crystal; symmetry; system; method; volume [Å³/atom]
epsilon-Co3N; -; -0.5% biaxial strain in the (11-20) plane; GGA-PBEsol; 9.2
zincblende BeSe; F-43m, cubic; -3% biaxial strain in the (111) plane; HSE; 16.2